Formula & System & Functional & Remark & Highest filled level relative to the polar Pca21 phase's (aligned at the anions) [eV] & Lowest empty level relative to the polar Pca21 phase's (aligned at the anions) [eV] \\
\hline
tetragonal (P42/nmc) Hf₀.₅Zr₀.₅O₂ co-doped with Gd on 3.12% and Ga on 3.12% of the cation sites, with compensating vacancies on 1.56% of the O sites & zero stress, one Hf₁₅Zr₁₅GdGaO₆₃ special quasirandom structure (SQS) & HSE06 on r2SCAN+rVV10 geometries & not checked against measurements; 4f levels left out & -0.13 & 0.45 \\
monoclinic (P21/c) ZrO2 with N on 6.25% of the anion sites and compensating vacancies on 3.12% of the O sites & stress-free, Zr32O58N4 cell & HSE06 on r2SCAN+rVV10 geometries & not checked against measurements; the polar phase is strongly distorted; a more distorted form of the stress-free polar phase is lower & -0.02 & -0.10 \\
antipolar orthorhombic (Pbca) HfO2 with Y on 6.25% of the cation sites, compensating vacancies on 1.56% of the O sites and uncompensated vacancies on 1.56% of the O sites & stress-free, one quasi-random Hf30Y2O62 cell & HSE06 on r2SCAN+rVV10 geometries & not checked against measurements & 0.40 & 0.46 \\
monoclinic (P21/c) ZrO2 with Fe on 6.25% of the cation sites and compensating vacancies on 1.56% of the O sites & stress-free, one quasi-random Zr30Fe2O63 cell & HSE06 on r2SCAN+rVV10 geometries & not checked against measurements & -0.05 & -0.24 \\
P21/c-phase Hf₀.₂₅Zr₀.₇₅O₂ with an uncompensated oxygen-vacancy concentration of 6.25% of oxygen sites & zero stress, one Zr₂₄Hf₈O₆₀ special quasirandom structure (SQS) & HSE06 on r2SCAN+rVV10 geometries & not checked against measurements & 0.04 & -0.17 \\
ZrO₂ in the tetragonal P42/nmc phase with 6.25% carbon substitution on the cation sublattice & zero stress, one Zr₃₀C₂O₆₄ special quasirandom structure (SQS) & HSE06 on r2SCAN+rVV10 geometries & not checked against measurements; the tetragonal cell is distorted, and is tetragonal only on average & -0.14 & 0.17 \\
P21/c ZrO₂ with 6.25% of the cations replaced by Dy, charge-balanced by O vacancies at 1.56% site concentration & zero stress, one Zr₃₀Dy₂O₆₃ special quasirandom structure (SQS) & HSE06 on r2SCAN+rVV10 geometries & not checked against measurements; 4f levels left out & 0.02 & 0.34 \\